DFT results

We ran rev-vdW-DF2 on Sn3S2Te4 (space group P3m1) (+1.5% uniaxial strain along [11-20]) (remark: doubtful) and found that its E(ε) − E(0) is 0.844 meV per atom. When AlB4N5 (space group I-4) (+1.5% uniaxial strain along [001]) is calculated with PET-MAD-S 1.6 (machine-learned potential), the E(ε) − E(0) is 2.587 meV per atom and the uniaxial stress σ (positive in tension) is 8.178 GPa. When Ti (space group R-3m) (-0.8% uniaxial strain along [1-100]) is calculated with MEAM (force field), the E(ε) − E(0) is 0.443 meV per atom and the uniaxial stress σ (positive in tension) is -1.008 GPa. We ran DFT-PBEsol on SnPb₄STe₄ (space group No. 139) (-2.4% [001] uniaxial strain) and found that its E(ε) − E(0) is 8.109 meV per atom and its uniaxial stress σ (positive in tension) is -3.571 GPa. We ran PET-MAD-S 1.6+D3(BJ) (machine-learned potential) on As₂S₃ (space group No. 2) (+1.5% uniaxial deformation along [010], cell otherwise fixed) and found that its E(ε) − E(0) is 0.518 meV per atom and its uniaxial stress σ (positive in tension) is 0.414 GPa. We ran SevenNet-l3i5 (machine-learned potential) on Ag₃Au₂Y₃ (space group No. 189) (+3% [112̄0] uniaxial strain) and found that its E(ε) − E(0) is 3.731 meV per atom and its uniaxial stress σ (positive in tension) is 1.682 GPa. We ran PET-OMAD-S (machine-learned potential) on CuAg (space group No. 123) (+1% [100] uniaxial strain) and found that its E(ε) − E(0) is 0.319 meV per atom and its uniaxial stress σ (positive in tension) is 0.554 GPa. We ran PET-OMAD-S (machine-learned potential) on Ag₂Te₃ (space group No. 43) (shear strain of +1.8% between the [001] and [100] directions) and found that its E(ε) − E(0) is 0.451 meV per atom and its shear stress σs is 0.279 GPa. We ran DFT-PBEsol on YScN2 (space group C2/m) (-1.5% uniaxial strain along [010]) and found that its E(ε) − E(0) is 3.072 meV per atom and its uniaxial stress σ (positive in tension) is -5.075 GPa. When Gd₂C (space group No. 166) (-3% [0001] uniaxial strain) is calculated with MACE-MPA-0 (machine-learned potential), the E(ε) − E(0) is 3.935 meV per atom and the uniaxial stress σ (positive in tension) is -1.908 GPa. We ran SevenNet-0 (machine-learned potential) on ZnCuAgGeTe₄ (space group No. 82) (+2% equibiaxial strain in (001), other strain components zero) and found that its E(ε) − E(0) is 6.670 meV per atom and its average in-plane stress (tensile positive) is 1.709 GPa. We ran PET-OMat-S (machine-learned potential) on stannite Cu2ZnGeS4 (space group I-42m) (+2% uniaxial strain along [001]) and found that its E(ε) − E(0) is 1.445 meV per atom and its uniaxial stress σ (positive in tension) is 1.240 GPa. We ran PET-OMat-S (machine-learned potential) on LaCuAg3Si2 (space group Amm2) (+1.5% biaxial strain in the (001) plane) and found that its E(ε) − E(0) is 2.483 meV per atom and its average in-plane stress (tensile positive) is 1.382 GPa. When ordered PbS₀.₄Se₀.₂Te₀.₄ (space group No. 107) (biaxially strained by +0.8% in the (110) plane) is calculated with MACE-MPA-0 (machine-learned potential), the E(ε) − E(0) is 0.965 meV per atom and the average in-plane stress (tensile positive) is 0.593 GPa. When delafossite ScCuO2 (space group R-3m) (+1.5% biaxial strain in the (0001) plane) is calculated with TPSS, the E(ε) − E(0) is 3.516 meV per atom and the average in-plane stress (tensile positive) is 3.204 GPa. When Ca₄Sb₂S (space group No. 122) (biaxially strained by +0.5% in the (001) plane) is calculated with DFT-PBEsol, the E(ε) − E(0) is 0.376 meV per atom and the average in-plane stress (tensile positive) is 0.507 GPa. When NiIr₈ (space group No. 139) (+2% equibiaxial strain in (110), other strain components zero) is calculated with SevenNet-l3i5 (machine-learned potential), the E(ε) − E(0) is 23.67 meV per atom and the average in-plane stress (tensile positive) is 12.65 GPa. We ran SevenNet-l3i5 (machine-learned potential) on Nb5Te4 (space group I4/m) (+2.25% shear strain between [001] and [100]) and found that its E(ε) − E(0) is 1.625 meV per atom and its shear stress σs is 1.036 GPa. When Ni₄La₂Sb₂CN (space group No. 12) (-0.75% [010] uniaxial strain) is calculated with PET-OMAD-S (machine-learned potential), the E(ε) − E(0) is 0.392 meV per atom and the uniaxial stress σ (positive in tension) is -1.046 GPa. We ran DFT-PBEsol on PbK₂Cl₄ (space group No. 12) (biaxially strained by +1.6% in the (001) plane) and found that its E(ε) − E(0) is 0.781 meV per atom and its average in-plane stress (tensile positive) is 0.412 GPa. We ran PET-OMat-S+D3(BJ) (machine-learned potential) on TaBiBa₂O₆ (space group No. 12) (-4.5% uniaxial deformation along [010], cell otherwise fixed) and found that its E(ε) − E(0) is 22.11 meV per atom and its uniaxial stress σ (positive in tension) is -10.34 GPa. When NiCoZr₂ (space group No. 38) (-3% uniaxial deformation along [001], cell otherwise fixed) is calculated with EAM (force field) (remark: doubtful: it relaxed to a cell whose proportions differ from the given one's by over 8%), the E(ε) − E(0) is 11.10 meV per atom and the uniaxial stress σ (positive in tension) is -7.771 GPa. When CoAg (space group R-3m) (+1.6% biaxial strain in the (0001) plane, other dimensions held) is calculated with EAM (force field), the E(ε) − E(0) is 7.780 meV per atom and the average in-plane stress (tensile positive) is 5.252 GPa. We ran rVV10 on C₄N₅Se₃ (space group No. 2) (biaxially strained by -1% in the (001) plane) and found that its E(ε) − E(0) is 0.521 meV per atom and its average in-plane stress (tensile positive) is -0.638 GPa.